Computed values

* vacancy-ordered double perovskite Cs2HfBr6 (space group Fm-3m): LDA direction-averaged optical dielectric constant 3.417, orientationally averaged refractive index in the long-wavelength limit 1.849, optical anisotropy Δn (ne − no) 0.000
* ordered Mg0.4Zn0.6S (space group Imm2, No. 44): r²SCAN direction-averaged optical dielectric constant 4.689, orientationally averaged refractive index in the long-wavelength limit 2.166
* Cl2 I2 Mg1 Rb2 (space group I4/mmm, No. 139): r2SCAN+D3(BJ)-ATM direction-averaged optical dielectric constant 2.685, orientationally averaged refractive index in the long-wavelength limit 1.639, optical anisotropy Δn (ne − no) -0.102
* ordered Cs0.25K0.75Cl (space group Cmmm, No. 65): PBEsol direction-averaged optical dielectric constant 2.426, orientationally averaged refractive index in the long-wavelength limit 1.558